| crystal | symmetry | system | functional | remark | result |
|---|---|---|---|---|---|
| m-zirconium oxide | - | Zr-site Sr, total spin moment of 1 μB in the +1 charge state and 0 μB in the 0 charge state | HSE06 | the same atoms are lower as another defect; such values missed their lab check | effective phonon energy (charge +1, along the +1/0 configuration coordinate) 28 meV; relaxation energy (charge 0, from the geometry of charge +1) 1.45 eV; Huang Rhys factor (charge 0, from the geometry of charge +1) 41; effective phonon energy (charge 0, along the +1/0 configuration coordinate) 32 meV; emission width at 0 K (electron capture at charge +1) 0.56 eV |
| diamond cubic elemental silicon | - | substitutional Al atom complexed with an O interstitial, total spin moment of 0 μB in the +1 charge state and 1 μB in the 0 charge state | HISS | one charge is never the lowest (negative U); one vibration describes it poorly; such values missed their lab check | effective phonon energy (charge +1, along the +1/0 configuration coordinate) 39 meV; effective phonon energy (charge 0, along the +1/0 configuration coordinate) 24 meV |
| diamond-cubic germanium | - | substitutional Ga atom complexed with a substitutional Ga atom, total spin moment of 1 μB in the -1 charge state and 0 μB in the -2 charge state | HISS | the pair isn't bound at some charges; such values missed their lab check | effective phonon energy (charge -1, along the -1/-2 configuration coordinate) 17 meV; relaxation energy (charge -2, from the geometry of charge -1) 0.22 eV; Huang Rhys factor (charge -2, from the geometry of charge -1) 9.9; effective phonon energy (charge -2, along the -1/-2 configuration coordinate) 23 meV; emission width at 0 K (electron capture at charge -1) 0.17 eV |
| zinc-blende GaAs | F-43m | Zn on Ga's site next to a vacancy of Ga, net spin 1 μB at charge -1 and 0 μB at charge -2 | DD-r²SCAN | the same atoms are lower as another defect; the spin is unsure; the pair isn't bound at some charges; such values missed their lab check | effective phonon energy (charge -1, along the -1/-2 configuration coordinate) 11 meV; relaxation energy (charge -2, from the geometry of charge -1) 0.23 eV; Huang Rhys factor (charge -2, from the geometry of charge -1) 17; effective phonon energy (charge -2, along the -1/-2 configuration coordinate) 13 meV; emission width at 0 K (electron capture at charge -1) 0.14 eV |
| tetragonal strontium titanium oxide | #140 | Ti-site Zn, total spin moment of 1 μB in the -1 charge state and 0 μB in the -2 charge state | HSE06 | one charge is never the lowest (negative U); depends on the cell's size; may include a distortion of the host itself; such values missed their lab check | effective phonon energy (charge -1, along the -1/-2 configuration coordinate) 27 meV; relaxation energy (charge -2, from the geometry of charge -1) 1.46 eV; Huang Rhys factor (charge -2, from the geometry of charge -1) 42; effective phonon energy (charge -2, along the -1/-2 configuration coordinate) 30 meV; emission width at 0 K (electron capture at charge -1) 0.61 eV |
| monoclinic hafnium dioxide | - | Hf-site Si complexed with a H interstitial, total spin moment of 1 μB in the 0 charge state and 0 μB in the -1 charge state | r²SCAN | one charge is never the lowest (negative U); one vibration describes it poorly; such values missed their lab check | effective phonon energy (charge 0, along the 0/-1 configuration coordinate) 122 meV; Huang Rhys factor (charge -1, from the geometry of charge 0) 47; effective phonon energy (charge -1, along the 0/-1 configuration coordinate) 54 meV |
| InGaZnO4 | P2/m | Ga on Zn's site next to Zn on Ga's site, with its cations ordered, net spin 1 μB at charge +1 and 0 μB at charge 0, in a metastable form at charge 0 | HSE06 | such values missed their lab check | effective phonon energy (charge +1, along the +1/0 configuration coordinate) 24 meV; relaxation energy (charge 0, from the geometry of charge +1) 1.04 eV; Huang Rhys factor (charge 0, from the geometry of charge +1) 28; effective phonon energy (charge 0, along the +1/0 configuration coordinate) 31 meV; emission width at 0 K (electron capture at charge +1) 0.50 eV |